According to r2SCAN+rVV10 with HSE06 band edges, a sodium iodide (110)/barium orthovanadate (01$\bar{1}$2) heterostructure has a valence band step from Ba$_{3}$V$_{2}$O$_{8}$ to NaI of 1.29 eV and a conduction band step from Ba$_{3}$V$_{2}$O$_{8}$ to NaI of 0.42 eV.
At the r2SCAN+rVV10 with HSE06 band edges level, a hafnium trisulfide (001)/magnesium phosphide (110) heterostructure shows a valence band step from Mg$_{3}$P$_{2}$ to HfS$_{3}$ of -0.05 eV and a conduction band step from Mg$_{3}$P$_{2}$ to HfS$_{3}$ of -0.34 eV.
According to r2SCAN+rVV10 with HSE06 band edges, Fddd InOF(101) on P21/c As2Se3(010) has a valence band step from As$_{2}$Se$_{3}$ to InOF of -1.99 eV and a conduction band step from As$_{2}$Se$_{3}$ to InOF of -0.81 eV.
At the r2SCAN+rVV10 with HSE06 band edges level, a Ba$_{2}$ZnSb$_{2}$ (110)/RbErO$_{2}$ (10$\bar{1}$4) heterostructure (remark: 4f levels left out) shows a valence band step from RbErO$_{2}$ to Ba$_{2}$ZnSb$_{2}$ of 3.27 eV and a conduction band step from RbErO$_{2}$ to Ba$_{2}$ZnSb$_{2}$ of -1.20 eV.
At the r2SCAN+rVV10 with HSE06 band edges level, P-4m2 CdZnTe2(001) [zincblende (100)] on F-43m InAs(100), fit 3 (remark: not checked against measurements) shows a valence band step from InAs to CdZnTe$_{2}$ of 0.10 eV and a conduction band step from InAs to CdZnTe$_{2}$ of 1.34 eV.
At the r2SCAN+rVV10 with HSE06 band edges level, P-4m2 Ga2AsP(112) [zincblende (110)] on F-43m DyNiSb(110) (remark: 4f levels left out) shows a valence band step from DyNiSb to Ga$_{2}$AsP of -0.40 eV and a conduction band step from DyNiSb to Ga$_{2}$AsP of 0.93 eV.
At the r2SCAN+rVV10 with HSE06 band edges level, a SrCu$_{2}$O$_{2}$ (100)/hafnium disulfide (0001) heterostructure shows a valence band step from HfS$_{2}$ to SrCu$_{2}$O$_{2}$ of 0.66 eV and a conduction band step from HfS$_{2}$ to SrCu$_{2}$O$_{2}$ of 1.91 eV.
According to r2SCAN+rVV10 with HSE06 band edges, P42/mnm MgF2(100) on Fd-3m La2Hf2O7(110) has a valence band step from La$_{2}$Hf$_{2}$O$_{7}$ to MgF$_{2}$ of -3.80 eV and a conduction band step from La$_{2}$Hf$_{2}$O$_{7}$ to MgF$_{2}$ of -0.07 eV.
At the r2SCAN+rVV10 with HSE06 band edges level, P-421m BaTe3(001) on I-42d SiO2(110) shows a valence band step from SiO$_{2}$ to BaTe$_{3}$ of 4.03 eV and a conduction band step from SiO$_{2}$ to BaTe$_{3}$ of -2.42 eV.
According to r2SCAN+rVV10 with HSE06 band edges, a ScAlN$_{2}$ (110) [wurtzite (10-10)]/silver indium selenide (110) heterostructure has a valence band step from AgInSe$_{2}$ to ScAlN$_{2}$ of -0.80 eV and a conduction band step from AgInSe$_{2}$ to ScAlN$_{2}$ of 2.52 eV.
At the r2SCAN+rVV10 with HSE06 band edges level, a RbTmO$_{2}$ (10$\bar{1}$4)/calcium molybdate (112) heterostructure (remark: 4f levels left out) shows a valence band step from CaMoO$_{4}$ to RbTmO$_{2}$ of 1.43 eV and a conduction band step from CaMoO$_{4}$ to RbTmO$_{2}$ of 1.73 eV.
According to r2SCAN+rVV10 with HSE06 band edges, a lanthanum copper oxysulfide (001)/strontium hafnate (010) heterostructure has a valence band step from SrHfO$_{3}$ to LaCuOS of 2.27 eV and a conduction band step from SrHfO$_{3}$ to LaCuOS of -0.61 eV.
According to r2SCAN+rVV10 with HSE06 band edges, P21/m ZrSe3(001) on P63/mmc CuScO2(11-20) has a valence band step from CuScO$_{2}$ to ZrSe$_{3}$ of -0.43 eV and a conduction band step from CuScO$_{2}$ to ZrSe$_{3}$ of -3.14 eV.
According to r2SCAN+rVV10 with HSE06 band edges, C2/m ZnV2O6(10-1) on P-62m CaAgAs(10-10) has a valence band step from CaAgAs to ZnV$_{2}$O$_{6}$ of -3.20 eV.
According to r2SCAN+rVV10 with HSE06 band edges, a cubic lanthanum aluminate (110)/zinc fluoride (110) heterostructure has a valence band step from ZnF$_{2}$ to LaAlO$_{3}$ of 2.12 eV and a conduction band step from ZnF$_{2}$ to LaAlO$_{3}$ of 0.84 eV.
According to r2SCAN+rVV10 with dielectric-dependent hybrid r2SCAN band edges, a cadmium tin phosphide (110)/InGaP$_{2}$ (112) [zincblende (110)] heterostructure, lattice match 3 (remark: not checked against measurements) has a valence band step from InGaP$_{2}$ to CdSnP$_{2}$ of 0.07 eV and a conduction band step from InGaP$_{2}$ to CdSnP$_{2}$ of -0.54 eV.